Simulation summary

r2SCAN+rVV10 run on adsorbate-free Ru(0001), band of the symmetric Ru-N stretch of NH2 bonded to two Ru (mixed with the skeletal bend at Ru bonded to N and 9 Ru; one mode per cell) at the reacting site after the step NH3 → NH2* + H* (NH3 dissociates at a bond to H), 1.0 nm² cell (remark: not checked against measurements; the product may have lower forms) finished: infrared intensity (per cell, field normal to the surface) = 0.6 km/mol
LAK on r2SCAN geometries run on InGaZnO₄ in the amorphous phase, O atom (bonded to 1 In, 1 Ga and 2 Zn; 3.35 Å from the defect) at an O vacancy (charge +2; the missing O was bonded to 1 In and 2 Ga; nearest metals In at 2.1 Å, Ga at 2.6 Å, Ga at 2.7 Å, Ga at 2.8 Å and Zn at 3.0 Å) (remark: such values missed their lab check; a learned potential made the glass; includes a lasting rearrangement of the glass) finished: quadrupole coupling C_Q of ¹⁷O = -2.85 MHz